With r²SCAN+U, we obtain for Cr7IrTa8O32 (P1) an energy above competing phases of 33 meV/atom. Calculations on Ga2AlS4 (R-3m) with r²SCAN+rVV10 yield an energy above competing phases of 21 meV/atom. With r²SCAN, we obtain for RbHf5N6 (P-3m1) an energy above competing phases of 35 meV/atom and a states at Fermi level of 0.22 per eV per atom. Calculations on Mo17TcS36 (Amm2) with HSE06+D3 yield an energy above competing phases of 16 meV/atom. Calculations on LaTmO2Te (I4mm) with r²SCAN yield an energy above competing phases of 39 meV/atom. Calculations on RbLa3In2Te3 (P3m1) with r²SCAN+rVV10 yield an energy above competing phases of 1 meV/atom. With r²SCAN, we obtain for Pb2HfO6 (Pbcn) an energy above competing phases of 27 meV/atom and a cohesive energy of 5.11 eV/atom. Calculations on Ca9In2O12 (P1) with r²SCAN yield an energy above competing phases of 49 meV/atom. With r²SCAN, we obtain for KLa4AlTiTa4O20 (P-1) an energy above competing phases of 74 meV/atom. With r²SCAN, we obtain for WMnIr2 (P4/mmm) an energy above competing phases of 8 meV/atom and a states at Fermi level of 0.55 per eV per atom. With r²SCAN+rVV10, we obtain for Pb2InTe2Br (Immm) an energy above competing phases of 42 meV/atom. Calculations on BaZrSeS2 (P4/mbm) with r²SCAN+rVV10 yield an energy above competing phases of 15 meV/atom. With r²SCAN+rVV10, we obtain for Al3SbTe2Se (Pca21) (remark: with spin-orbit coupling) an energy above competing phases of 31 meV/atom. Calculations on Zr6HgAl6C9Sb2 (P-3m1) with r²SCAN+rVV10 (remark: with spin-orbit coupling) yield an energy above competing phases of 31 meV/atom. With r²SCAN, we obtain for Cu2Mg10Zn13Te24 (Pm) an energy above competing phases of 31 meV/atom. Calculations on VSbO5 (P212121) with r²SCAN+U+rVV10 yield an energy above competing phases of -13 meV/atom. Calculations on Hg2Mo3I8 (P-1) with r²SCAN+rVV10 yield an energy above competing phases of 7 meV/atom. With r²SCAN+rVV10, we obtain for cesium zirconate (Cs2ZrO3) (Cmce) an energy above competing phases of 96 meV/atom. With r²SCAN+rVV10, we obtain for Hf6Ge7Se7 (P4/nmm) an energy above competing phases of 71 meV/atom. With HSE, we obtain for PbMn13SeS13 (P1) an energy above competing phases of 80 meV/atom. Calculations on AuIn (Fm-3m) with r²SCAN (remark: with spin-orbit coupling) yield an energy above competing phases of 75 meV/atom. With r²SCAN, we obtain for Li2CaO2 (P-3m1) an energy above competing phases of 26 meV/atom. With r²SCAN+rVV10, we obtain for ScHf3P4 (Pm-3m) (remark: with spin-orbit coupling) an energy above competing phases of 41 meV/atom. With r²SCAN+rVV10, we obtain for chromium ditelluride (CrTe2) (P3m1) an energy above competing phases of 57 meV/atom and a states at Fermi level of 0.50 per eV per atom. With r²SCAN, we obtain for Li3NbO4 (Pmn21) an energy above competing phases of 21 meV/atom. With r²SCAN+U, we obtain for TiSnO3 (I4/m) (remark: with spin-orbit coupling) an energy above competing phases of 61 meV/atom. Calculations on Ta8C7 (Fm-3m) with r²SCAN yield an energy above competing phases of 32 meV/atom and a states at Fermi level of 0.34 per eV per atom. Calculations on KHf2N3 (I4/mmm) with r²SCAN yield an energy above competing phases of 10 meV/atom. With r²SCAN+rVV10, we obtain for Mg11ZnSe12 (P3m1) an energy above competing phases of 32 meV/atom. With r²SCAN+rVV10, we obtain for TcB3O8 (P21) an energy above competing phases of 70 meV/atom. With r²SCAN, we obtain for Ca8Ta16O31 (Pm) an energy above competing phases of 62 meV/atom. With r²SCANh, we obtain for Al15Sn8O28(PO4) (P1) an energy above competing phases of 160 meV/atom.